Within DFT (r2SCAN), the Si-doped Σ3(110) twist grain boundary in bcc tungsten (one solute atom per 0.85 nm²) (remark: not checked against measurements) is found to have a free surface segregation energy E_seg (bulk W substitutional reference, most stable site on either fracture surface, exothermic negative) of -1.68 eV.